Simulation summary

α-Al2O3 in R-3c, Ba on Al's site, charge -1, Ba relaxed off the site, no free-carrier scattering, 1e20 defects/cm³, 300 K, relaxation-time approximation; HSE06 (partly with r²SCAN force constants) + T-matrix and Boltzmann transport (remark: the same calculation in r2SCAN missed its lab check on dopants that give free carriers; the defect's scattering is probably a little low); phonon frequency (below which 50% of the heat is carried): 4.6 THz; phonon mean free path (below which 50% of the heat is carried): 36 nm
MgO, $\mathrm{Al_{i}}$, charge state +3, free-carrier scattering neglected, defect concentration 1 × 10²⁰ cm⁻³, T = 300 K, RTA; PBEsol (partly with r²SCAN force constants) + T-matrix and Boltzmann transport (remark: the same calculation in r2SCAN missed its lab check on dopants that give free carriers; the defect's scattering is probably a little low); phonon frequency (below which 50% of the heat is carried): 5.9 THz; phonon mean free path (below which 50% of the heat is carried): 21 nm
4H-SiC, $\mathrm{O_{i}}$, 4H polytype, neutral, 1e20 defects/cm³, 300 K, relaxation-time approximation; r²SCAN + T-matrix and Boltzmann transport (remark: this method missed its lab check; rough, as an atom is too loosely held to be harmonic; its structure depends on the supercell's size); phonon frequency (below which 50% of the heat is carried): 4.1 THz; phonon mean free path (below which 50% of the heat is carried): 860 nm
AlAs, $\mathrm{Sb_{Al}}$, BTE-RTA at 300 K, neutral defect density of 1e20 cm^-3; HSE06 (partly with r²SCAN force constants) + T-matrix and Boltzmann transport (remark: the same calculation in r2SCAN missed its lab check; from a small supercell, whose images affect the defect strongly; the force constants are rough); phonon frequency (below which 50% of the heat is carried): 2.9 THz; phonon mean free path (below which 50% of the heat is carried): 52 nm
cubic BP, $\mathrm{As_{B}}$, net charge +1, 1 unpaired e⁻, 1E20 defects/cc, temperature 300 K, relaxation-time approx., free-carrier scattering omitted; r²SCAN + T-matrix and Boltzmann transport (remark: this method missed its lab check on dopants that give free carriers; leaves out scattering by the defect's spin or reorientation); phonon frequency (below which 50% of the heat is carried): 4.6 THz; phonon mean free path (below which 50% of the heat is carried): 150 nm
bixbyite In$_{2}$O$_{3}$, $\mathrm{Ca_{In}}$, In(C2) site, q = -1, without phonon-carrier scattering, n$_{def}$ = 1e20 cm⁻³, T = 300 K, RTA; HSE06 (partly with r²SCAN force constants) + T-matrix and Boltzmann transport (remark: the same calculation in r2SCAN missed its lab check on dopants that give free carriers; the defect's scattering is probably a little low); phonon frequency (below which 50% of the heat is carried): 1.5 THz; phonon mean free path (below which 50% of the heat is carried): 120 nm
InP, $\mathrm{Ge_{P}}$, charge state -1, free-carrier scattering neglected, defect concentration 1 × 10²⁰ cm⁻³, T = 300 K, RTA; PBEsol (partly with r²SCAN force constants) + T-matrix and Boltzmann transport (remark: the same calculation in r2SCAN missed its lab check on dopants that give free carriers; the defect's scattering is probably a little low); phonon frequency (below which 50% of the heat is carried): 1.2 THz; phonon mean free path (below which 50% of the heat is carried): 390 nm
cubic diamond (C), $\mathrm{Mn_{i}}$, charge state +1, free-carrier scattering neglected, defect concentration 1 × 10²⁰ cm⁻³, T = 300 K, RTA; HSE06 (partly with r²SCAN force constants) + T-matrix and Boltzmann transport (remark: the same calculation in r2SCAN missed its lab check on dopants that give free carriers; from a small supercell, whose images affect the defect strongly); phonon frequency (below which 50% of the heat is carried): 3.5 THz; phonon mean free path (below which 50% of the heat is carried): 860 nm